1. mono-Cl-terminated Si(100)-(2×1) (one Cl bonded to each dimer atom), etch step (*Si)SiCl3 + Cl(g) → *Si• + SiCl4(g) (Cl• breaking the last Si-Si back bond; once the site has reacted with 2 Cl2; Ge in place of one of the site's Si neighbours), cell area 1.18 nm²: HSE06-D3(BJ)//r2SCAN+rVV10 with a CCSD(T) cluster correction (remark: not checked against measurements; includes the strain of a crowded layer; without the halogen atom's spin-orbit coupling) E_ads before reaction (negative = bound) -0.21 eV
2. otherwise H-covered Si(001)-2×1, with one C atom in the nearest like top site that isn't bonded to the site, reaction B2H6(g) → BH3* + BH3(g) (dissociative adsorption) at the two atoms of one dimer (bare Si and bare Si), 2.36 nm² cell: HSE06-D3(BJ)//r2SCAN+rVV10 (remark: not checked against measurements) E_ads before reaction (negative = bound) -0.36 eV, E_rxn (separated products vs. separated reactants) -0.11 eV
3. clean Si(001)-(2×1) whose top two atomic layers are Ge, reaction AsH3(g) → AsH2* + H* (dissociative adsorption) at the two atoms of one dimer (bare Ge and bare Ge), surface supercell of 2.36 nm²: r2SCAN+rVV10 (remark: not checked against measurements) E_ads before reaction (negative = bound) -0.85 eV, reaction energy with the separated reactants as the zero of energy, to the product -1.74 eV
4. SiO2(101) (α-cristobalite, 4.9 single silanols/nm²), reaction O-SiH2I* + NH2 → O-SiHI* + NH3 (hydrogen abstraction by a radical; following O-H* + SiH2I2 → O-SiH2I* + HI; the grafted Si is bonded to one O of the surface), simulation cell of area 1.63 nm²: r2SCAN+rVV10 (remark: not checked against measurements; no other adsorption site was searched) adsorption energy E_ads of the reactant (negative = exothermic) -0.59 eV
5. clean Ge(001) 2×1, reaction AsH2C(CH3)3(g) → AsHC(CH3)3* + H* (dissociative adsorption) at neighbouring atoms of two dimers in one row (bare Ge and bare Ge), surface supercell of 2.56 nm²: r2SCAN+rVV10 (remark: not checked against measurements) E_ads before reaction (negative = bound) -1.29 eV, reaction energy with the separated reactants as the zero of energy, to the product -1.64 eV
6. 2×2 Ga adatom structure of clean GaN(0001), reaction SiH4(g) → SiH3* + H* (dissociative adsorption; SiH3 goes to the Ga adatom and H to the Ga rest atom) at an adatom and the nearest rest atom (bare Ga and bare Ga), surface supercell of 1.05 nm²: RPBE//r2SCAN+rVV10 (remark: not checked against measurements) E_ads before reaction (negative = bound) 0.11 eV, ΔE_rxn from the separated reactants to the product, at the most favourable site found -0.70 eV
7. amorphous Si3N4 with NH2 and NH surface densities of 4.3 and 4.3 nm⁻², etch step (*N)3Si(NH2) + HF(g) → (*N)3SiF + NH3(g) (HF replacing NH2), at the silicon atom originally bound to nitrogen at 1.72, 1.75, 1.77 and 1.77 Å, with the 1.72 Å bond being cleaved, 1.16 nm² slab model: HSE06-D3(BJ)//r2SCAN+rVV10 with a ωB97M-V cluster correction (remark: not checked against measurements; one patch of a glass that a learned potential made; one site of one small amorphous model; the surface is metastable, as it has a lower form) adsorption energy E_ads before reaction (negative = exothermic) -0.88 eV
8. otherwise pristine InP(001)-2×4 in the mixed-dimer model, reaction AsH3(g) + CH3* → AsH2* + CH4(g) (exchange with a surface group; the molecule's H atom bonds to the surface group's C atom, and the rest of the molecule stays on the surface) at a surface In atom, neighbouring P atom carrying H, lateral cell area 2.77 nm²: HSE06-D3(BJ)//r2SCAN+rVV10 (remark: not checked against measurements) E_ads before reaction (negative = bound) -0.42 eV, E_rxn (separated products vs. separated reactants) -1.26 eV, reaction energy ΔE, separated reactants → adsorbed products (before desorption) -1.39 eV, desorption energy of the gaseous product 0.13 eV
9. bare rutile TiO2(110), etch step CH2F2(g) → CH2F (on 1 O and 1 Ti) + F (on 1 Ti) (CH2F2 breaking its C-F bond), 1.15 nm² cell: HSE06-D3(BJ)//r2SCAN+rVV10 (remark: not checked against measurements; sensitive to the slab's thickness) E_ads before reaction (negative = bound) -0.65 eV, reaction energy with the separated reactants as the zero of energy -1.85 eV
10. clean Si0.25Ge0.75(001)-(2×1) surface, pseudomorphically strained to Si (−3.0% strain), reaction Si2H6(g) → Si2H5* + H* (dissociative adsorption) at the two atoms of one dimer (bare Si and bare Si), surface supercell of 2.36 nm²: rev-vdW-DF2//r2SCAN+rVV10 (remark: not checked against measurements; one random arrangement of the alloy) E_ads before reaction (negative = bound) -0.55 eV, reaction energy with the separated reactants as the zero of energy, to the product -2.17 eV
11. monoclinic HfO2(-111) ALD starting surface with 2.3 terminal hydroxyls and 2.3 bridging hydroxyls (OH) per nm², reaction O-H* + SiMe3(NC4H8) → O-SiMe3* + pyrrolidine (first ligand exchange), surface supercell of 1.31 nm²: r2SCAN+rVV10 (remark: not checked against measurements) E_ads before reaction (negative = bound) -1.38 eV, E_rxn (separated products vs. separated reactants) -1.01 eV, reaction energy ΔE, separated reactants → adsorbed products (before desorption) -1.61 eV, desorption energy of the gaseous product 0.59 eV